Within r²SCAN+U, cubic Cu3O12Pd4Y (space group Im-3, no. 204) is found to have a colour parameter L* of 69, an a* value of -2, a b* of -3 and a C* of 4.
LaScNi2As2 (space group P-3m1) was studied in r2SCAN, where its colour parameter L* equals 74, its a* value equals -3, its b* equals 3 and its C* equals 4.
Within r2SCAN, Mg3Rh2In2 (space group R-3m) is found to have a colour parameter L* of 75, an a* value of 2, a b* of 3 and a C* of 4.
tetragonal AlCuLaSi2 (space group I-4m2, no. 119) was studied in r2SCAN, where its colour parameter L* equals 76, its a* value equals 5, its b* equals 0.00 and its C* equals 5.
Within r2SCAN, tetragonal AgHfPd (space group I4mm, no. 107) is found to have a colour parameter L* of 72, an a* value of -4, a b* of 3 and a C* of 5.
monoclinic MgPPd (space group P21/m, no. 11) was studied in r2SCAN, where its colour parameter L* equals 62, its a* value equals 0.00, its b* equals -10 and its C* equals 10.
Within r2SCAN, tetragonal As5Ca2Cu6 (space group I4/mmm, no. 139) is found to have a colour parameter L* of 74, an a* value of -1, a b* of 5 and a C* of 5.
orthorhombic CuO2Zr4 (space group Cmcm, no. 63) was studied in r2SCAN, where its colour parameter L* equals 79, its a* value equals -1, its b* equals 3 and its C* equals 3.